First-principles data

At the r²SCAN with HSE06 band edges level, a Ge vacancy in BeCdGe2P4 (No. 82) (2b position, fractional coordinates 0, 0, 0.5, optimal growth conditions for forming the defect) (remark: further charges may be stable) shows a defect formation enthalpy with the Fermi energy at midgap of 1.50 eV. At the r²SCAN+rVV10 with HSE06 band edges level, H vacancy in Dy(H2PO2)3 (C2/m) (site 8j at 0.24 0.19 0.87, in equilibrium with the phases into which the crystal would decompose) (remark: By its imaginary polar vibration the perfect crystal would distort at 0 K, and these numbers are for the undistorted form) shows a defect formation enthalpy with the Fermi energy at midgap of 1.40 eV.